First-principles data

## ZrO2(-111) (monoclinic, clean surface), ordered monolayer of the phosphonic acid C11H25O4P (R-PO(OH)2 → RPO3H* + H*, R = 11-hydroxyundecyl, H* on a surface anion), areal density 2.25 nm⁻², 1-molecule supercell
rev-vdW-DF2 results
remark: this kind of calculation missed its lab check; such tilts were far too large; protons moved, so the layer isn't quite the equation's product
tilt of the tails from the surface normal: 67 degrees

## bare α-Al2O3(0001), ordered monolayer of the phosphonic acid C6H2F5O3P (R-PO(OH)2 → RPO3H* + H*, R = pentafluorophenyl, H* on a surface anion), 2.56 molecules per nm², 1 per cell
rev-vdW-DF2 results
remark: this kind of calculation missed its lab check; such tilts were far too large; protons moved, so the layer isn't quite the equation's product; includes a rearrangement of the surface
tilt of the tails from the surface normal: 9 degrees